DFT (r2SCAN) gives interstitial H next to interstitial H in alpha-quartz SiO2 (P3221) (charge 0) (remark: such values missed their lab check) an initial-state O 1s core-level binding energy shift relative to the pristine crystal, averaged over 2 atoms at 2.4 Å from the defect center (lower value of 2 inequivalent site types at that distance) of -0.08 eV, an initial-state O 1s core-level binding energy shift relative to the pristine crystal, averaged over 2 atoms at 2.4 Å from the defect center (higher value of 2 inequivalent site types at that distance) of -0.01 eV, an initial-state O 1s core-level binding-energy shift relative to the perfect crystal, averaged over 2 atoms 2.5 Å from the defect center of 0.00 eV, an initial-state O 1s core-level binding-energy shift relative to the perfect crystal, averaged over 2 atoms 2.7 Å from the defect center of 0.04 eV and an initial-state O 1s core-level binding-energy shift relative to the perfect crystal, averaged over 2 atoms 4.6 Å from the defect center of -0.07 eV.
DFT (r2SCAN) predicts that an Ir-for-Hf substitution in monoclinic HfO₂ (q = -1) (remark: such values missed their lab check) has an initial-state ΔEB(O 1s), defective minus perfect crystal, for a single atom 2.0 Å from the defect centre (lower signed value of 2 site types there) of 0.14 eV, an initial-state chemical shift of the oxygen 1s binding energy, referenced to the perfect lattice, for the atom with the higher value of 2 distinct kinds lying 2.0 Å from the centre of the defect of 0.32 eV, an initial-state ΔEB(O 1s), defective minus perfect crystal, for a single atom 2.1 Å from the defect centre (lower signed value of 2 site types there) of -0.12 eV, an initial-state chemical shift of the oxygen 1s binding energy, referenced to the perfect lattice, for the atom with the higher value of 2 distinct kinds lying 2.1 Å from the centre of the defect of 0.16 eV, an initial-state ΔEB(O 1s), defective minus perfect crystal, for a single atom 2.2 Å from the defect centre (lower signed value of 2 site types there) of -0.26 eV and an initial-state chemical shift of the oxygen 1s binding energy, referenced to the perfect lattice, for the atom with the higher value of 2 distinct kinds lying 2.2 Å from the centre of the defect of -0.14 eV.